Calculated properties

r²SCAN gives InPO4 [I41/amd] an average electron effective mass of 0.36 mₑ.

HSE predicts that Be1 Cd1 Te4 Zn2 [Cm] has a mean interatomic distance between beryllium and its 4 nearest neighbouring atoms of 2.509 Å and a mean interatomic distance between cadmium and its 4 nearest neighbouring atoms of 2.787 Å.

PET-OMAD-S (machine-learned potential) predicts that calcium dihydride [Fm-3m] has an isotropic Poisson ratio (VRH) of 0.211, a polycrystalline longitudinal elastic wave velocity v$_{l}$ of 7.018 km/s, an isotropic aggregate V$_{S}$ of 4.247 km/s and a θ$_{D}$^el of 598.4 K.

r²SCAN predicts that Co4 Rh1 [I4/m] has a magnetic moment per atom of 1.7 μ_B/atom.

r²SCAN gives Mo2 Si1 [P-3m1] a ρλ figure of merit for basal-plane transport of 9.196 10⁻¹⁶ Ω m² and a c-axis resistivity–mean free path product of 5.845 10⁻¹⁶ Ω m².

r²SCAN gives ordered ZrSiTe$_{0.5}$Se$_{0.5}$ [P4mm] a volume of 21 A^3/atom.

r²SCAN+rVV10 gives Cd1 Ge1 O4 Sn1 [Pmc2$_{1}$] a hole eff. mass (directional harmonic avg.) of 0.836 mₑ.

r²SCAN+rVV10 predicts that Bi1 Nb1 O6 Pb2 [R3] (on the lattice of Sn2BiNbO6) has a softest optical mode frequency at q = 0 (negative if unstable) of 49.18 1/cm.

r²SCAN predicts that Cu3Ti-type Cu$_{3}$Sn (-2.4% biaxial strain in the (010) plane) has a near-Fermi-level density of states (DOS, window half-width ≈ 0.2 eV) of 0.236 states/eV per atom, an energy relative to the unstrained structure of 8.255 meV per atom and an average of the two in-plane principal stresses (tension taken as positive) of -4.126 GPa.

BEEF-vdW predicts that gadolinium scandium oxide [Pnma] has a magnetic moment per atom of 1.4 μ_B/atom.

DD-RSH-CAM gives ordered CsYS$_{1.5}$Te$_{0.5}$ [P3m1] (-4.5% biaxial strain in the (0001) plane) a computed minimum direct energy gap of 2.142 eV.

r²SCAN+SOC predicts that ordered Y$_{2}$Hf$_{0.5}$Zr$_{0.5}$N$_{3}$ [C2/m] has a volume of 14 A^3/atom.